Calculated properties

Compound; Space group; Case; Method; Remark; Result
Ti3InAl2; P4/mmm; (110) surface, 8.1 Å film; r2SCAN+D3(BJ)-ATM; -; density of states within about 0.2 eV of the Fermi energy 1.058 states/eV per atom
Ti4WRu3; P4/mmm; -; SG4; -; density of states within about 0.2 eV of the Fermi energy 0.532 states/eV per atom
Ba2PdCuP2; P-6m2; -; GAM; -; density of states within about 0.2 eV of the Fermi energy 0.256 states/eV per atom
MoTi₂Ge₂Si₄(001); C222, No. 21; 6.5 Å thick; HSEsol; -; density of states within about 0.2 eV of the Fermi energy 0.641 states/eV per atom
Y2Ni2Ga; Immm; (100) surface, 6.2 Å film; PBEsol; -; density of states within about 0.2 eV of the Fermi energy 0.812 states/eV per atom
Co-Pt-Ni compound Co₂PtNi₂; -; thin (001)-oriented layer, thickness ≈ 8 Å, indexed as {110} in the underlying tetragonal cell; PBEsol; -; "density of states within about 0.2 eV of the Fermi energy 1.422 states/eV per atom; spin polarization P close to the Fermi level -70.37 %; largest local magnetic moment (spin contribution) 2.036 μB"
La3Ag2Ga4; C2/m; -; r2SCAN; -; density of states within about 0.2 eV of the Fermi energy 0.579 states/eV per atom
Rh-Pt-Zn compound RhPt₂Zn; I4/mmm, No. 139; (100) surface plane, 7.7 Å thick; PBEsol; -; "density of states within about 0.2 eV of the Fermi energy 1.017 states/eV per atom; largest local magnetic moment (spin contribution) 0.000 μB"
Nb-Ni-Al compound NbNiAl₂; P4/mmm, No. 123; (110) surface plane, 10.1 Å thick; PBEsol; -; density of states within about 0.2 eV of the Fermi energy 0.472 states/eV per atom
Sc-Rh-Ga compound Sc₅RhGa₄; P4/mmm, No. 123; (110) surface plane, 7.0 Å thick; r2SCAN+SOC; -; density of states within about 0.2 eV of the Fermi energy 0.927 states/eV per atom
scandium gold silicide (ScAu₂Si); Cmcm, No. 63; (001) surface plane, 6.9 Å thick; PBEsol; -; density of states within about 0.2 eV of the Fermi energy 0.611 states/eV per atom
Mn-Ru-Ni-Al compound MnRuNiAl; F4̄3m, No. 216; (110) surface plane, 4.1 Å thick; r2SCAN; -; "density of states within about 0.2 eV of the Fermi energy 0.681 states/eV per atom; spin polarization P close to the Fermi level 5.48 %; largest local magnetic moment (spin contribution) 3.840 μB"
W-Mo compound W₆Mo; Fmmm, No. 69; -; r2SCAN; -; density of states within about 0.2 eV of the Fermi energy 0.439 states/eV per atom
La3Ni2N3P2; I4/mmm; (100) surface, 5.7 Å film; HSE06; -; density of states within about 0.2 eV of the Fermi energy 0.399 states/eV per atom
Ni-Au-Zn compound NiAu₂Zn; P4mm, No. 99; -; r2SCAN; -; "density of states within about 0.2 eV of the Fermi energy 0.377 states/eV per atom; average vF 6.677 10⁵ m/s"
NbTa₂AsP₂(010); Amm2, No. 38; 10.0 Å thick; r2SCAN; -; density of states within about 0.2 eV of the Fermi energy 0.267 states/eV per atom
Hf-Ag-Zn compound HfAgZn; -; thin (112̄0)-oriented layer, thickness ~9 Å, Mg replacing the outermost Ag atoms; r2SCAN; -; density of states within about 0.2 eV of the Fermi energy 0.629 states/eV per atom
calcium manganese iron silicide (CaMnFeSi₂); I4̄m2, No. 119; -; optB86b-vdW; -; "density of states within about 0.2 eV of the Fermi energy 0.599 states/eV per atom; spin polarization P close to the Fermi level -23.77 %; largest local magnetic moment (spin contribution) 2.091 μB"
Ta-W-Mo compound Ta₃WMo₂; Cmmm, No. 65; -; HSEsol+SOC; -; density of states within about 0.2 eV of the Fermi energy 0.638 states/eV per atom
Sr-Y-Ni-Ga compound SrY₂Ni₄Ga₂; C2/m, No. 12; (110) surface plane, 7.6 Å thick; r2SCAN; -; density of states within about 0.2 eV of the Fermi energy 0.790 states/eV per atom
sodium rhenium fluoride (NaReF₆); Fm3̄m, No. 225; (001) surface plane, 4.2 Å thick; LDA; -; "density of states within about 0.2 eV of the Fermi energy 0.806 states/eV per atom; spin polarization P close to the Fermi level 100 %; largest local magnetic moment (spin contribution) 1.430 μB"
Ti-Ag-Al compound TiAgAl₂; I4̄m2, No. 119; -; PBEsol+SOC; -; "density of states within about 0.2 eV of the Fermi energy 0.770 states/eV per atom; average vF 3.746 10⁵ m/s; polycrystalline shear modulus in the Voigt-Reuss-Hill approximation 53.84 GPa; Hill-averaged Young's modulus 139.6 GPa; C11 170.4 GPa; C12 95.83 GPa"
zirconium niobium antimonide (ZrNbSb); Pnma, No. 62; (100) surface plane, 14.7 Å thick; HSE06; -; density of states within about 0.2 eV of the Fermi energy 0.498 states/eV per atom
PdNb2S2Se4; C2/m; sheet, 1 layer; optB88-vdW; -; density of states within about 0.2 eV of the Fermi energy 0.186 states/eV per atom
Ba-Pd-Cu compound Ba₃Pd₃Cu; -; thin (001)-oriented layer, ~15 Å thick, indexed on the ordered crystal's axes, outermost Pd replaced by Pt; HSEsol+SOC; -; density of states within about 0.2 eV of the Fermi energy 0.261 states/eV per atom
Sc3Pd2Al3Si; P-62m; (10-10) surface, 12.2 Å film; r2SCAN+SOC; -; density of states within about 0.2 eV of the Fermi energy 0.471 states/eV per atom
europium chromium oxide (EuCrO₃); -; thin (001)-oriented layer, with a thickness of about 8 Å; PBEsol; not the ground state; "density of states within about 0.2 eV of the Fermi energy 1.193 states/eV per atom; spin polarization P close to the Fermi level 100 %; largest local magnetic moment (spin contribution) 6.379 μB"
Rh7Pt2; P-31m; (0001) surface, 13.2 Å film; r2SCAN; -; density of states within about 0.2 eV of the Fermi energy 1.518 states/eV per atom
Mn₂CaNP; -; thin (100)-oriented layer, ~7 Å thick, indexed on the ordered crystal's axes, outermost Mn replaced by Zn; HSE06; -; "density of states within about 0.2 eV of the Fermi energy 0.262 states/eV per atom; spin polarization P close to the Fermi level 12.10 %; largest local magnetic moment (spin contribution) 2.664 μB"
CrB-type YSi(001); -; 17.1 Å thick; r2SCAN; -; density of states within about 0.2 eV of the Fermi energy 0.525 states/eV per atom
Zr-Nb-Bi compound Zr₃NbBi; C2/m, No. 12; (100) surface plane, 10.9 Å thick; r2SCAN; -; density of states within about 0.2 eV of the Fermi energy 0.984 states/eV per atom
Fe₂LaPN(100); Cmcm, No. 63; 7.5 Å thick; SOGGA; -; density of states within about 0.2 eV of the Fermi energy 0.958 states/eV per atom